Compound & Symmetry & System & Method & Result \\
\hline
YSiAsO6 & No. 149 & - & DFT (r2SCAN) & calculated smallest direct band-gap energy E_g,dir 5.24 eV \\
BaNiC2 & P41 & - & hybrid DFT (HSE06) & calculated smallest direct band-gap energy E_g,dir 1.97 eV \\
Lu4SiSe3 & No. 139 & - & DFT (r2SCAN) & volume 22.6 Å³ per atom \\
HfTiGe4 & No. 22 & spin-orbit: if heavy & Ziman's formula (on r2SCAN's electron-phonon coupling, with PBEsol's spin-orbit correction) & phonon-limited TCR at 300 K (r2SCAN, including any SOC correction) 0.366 % per K \\